formula; symmetry; method; mean atomic volume [Å³ per atom]
CuNi2VS4; P-42m; r2SCAN meta-GGA; 18.5